Calculated properties

A surface O atom (bonded to Si, and to V of the adsorbate; 0.3 Å below the adsorbate-free surface's top heavy atom) beside the adsorbed product of the step O-VO(OiPr)2* + H2O → O-V(OH)2(OiPr)2* (earlier: VO(OiPr)3 binds at O-H and loses OiPr as iPrOH) on SiO₂(101) (α-cristobalite, single SiOH: 4.9 nm⁻²) (at a coverage of 0.61/nm²) was studied in HSE06 ΔSCF on r²SCAN+rVV10 geometries (remark: its lab check passed, but had no case like this; the product may have lower forms), where its O 1s core-level binding energy (CLBE, from the surface's pre-adsorption vacuum level, aligned to one measured peak) equals 536.92 eV and its ΔE_B(O 1s) relative to the substrate line equals -1.04 eV.

Within PBEsol ΔSCF on r²SCAN+rVV10 geometries, a surface O atom (bonded to Zr, and to Zr of the adsorbate; 0.6 Å above the adsorbate-free surface's top heavy atom) beside the adsorbed product of the step O-H* + O-Zr(NMe2)3* → (O)2Zr(NMe2)2* + HNMe2 (earlier: Zr(NMe2)4 binds at O-H and loses NMe2 as HNMe2) on hydroxylated monoclinic ZrO2(-111), with 4.5 bridging OH per nm² (coverage 0.75 per nm²) (remark: its lab check passed, but had no case like this; the product may have lower forms) is found to have an O 1s core-level binding energy (CLBE, from the surface's pre-adsorption vacuum level, aligned to one measured peak) of 533.81 eV and a ΔE_B(O 1s) relative to the substrate line of -1.02 eV.